Simulation summary

formula & symmetry & theory & result \\
\hline
Mn$_{4}$Al$_{3}$ & C2/m, #12 & r²SCAN & number of 3d electrons per manganese atom in filled states 5.7; DOS-weighted average of E − E$_{F}$ over occupied Mn 3d states -3.02 eV; number of 3p electrons per aluminum atom in filled states 2.6; DOS-weighted average of E − E$_{F}$ over occupied Al 3p states -3.75 eV \\
ordered TlTe$_{0.5}$S$_{1.5}$ & Pnma, #62 & r2SCAN+rVV10 & number of 3p electrons per sulfur atom in filled states 4.6; occupied S 3p band centre relative to the VBM -2.44 eV \\